Computed values

compound; symmetry; system; theory; remark; surface energy σ [J/m^2]
Zn8Si18O41(BO3)2 (401) surface; C2, #5; -; r²SCAN; -; 1.00
AcTa2O6 (110) surface; P4/mmm, #123; -; r²SCAN+rVV10; -; 1.28
Zr8Ta3SbO26 (411) surface; P1, #1; -; r²SCAN; -; 1.31
ZnHf2Zr3Ta2O16 (21-1) surface; P1, #1; -; r²SCAN; -; 1.16
CaGa2O4; P21/c; (10-2) surface; r²SCAN; -; 1.24
Na2Cd3SnO6 (11-24) surface; P3112, #151; -; r²SCAN; -; 0.76
ordered Cs0.5Rb0.5CdBr3 (01-12) surface; R32, #155; alternative slab cut; r²SCAN+rVV10; -; 0.39
Ba4Bi2Cd2O10(O2); Cm, #8; (001) surface plane; r²SCAN; may be polar; 0.85